When H2 K1 Na1(110) surface in P4/mmm (10.3 Å film) is calculated with HSE06, the calculated smallest direct gap is 3.905 eV.
We ran PBE on a neutral Hg interstitial in Hg4SeTe3 in R3m (32-atom cell) (remark: doubtful) and found that its net spin moment of the cell is 0.176 μB and its largest spin moment on one atom is 0.043 μB.
We ran LDA on Hf1 Pt1 Se4 in C2/m (remark: doubtful: it includes the strain energy of another functional's geometry) and found that its formation energy is -0.81 eV per atom.
We ran PBEsol on a neutral vacant nitrogen site (site 4 of 4) in Al5 In1 N6 in R3 (24-atom cell, from the pure elements) and found that its formation energy is 5.81 eV.
When Ge1 La1 Pt1(110) surface in I4_1md (7.6 Å film) is calculated with PBE, the surface energy is 0.97 J/m².
We ran r2SCAN on C5 Hf3 Ta5 in Cm (remark: doubtful: it includes the strain energy of another functional's geometry) and found that its formation energy is -0.77 eV per atom.
When a neutral Te vacancy (site 1 of 3) in As2Te3 in C2/m (30-atom cell, As-rich) is calculated with PBE+D3(BJ), the formation energy is 1.68 eV.
When Cu1 Na1 Se1(100) surface in P4/nmm (8.1 Å film) is calculated with PBE+D4, the calculated band gap is 0.23 eV.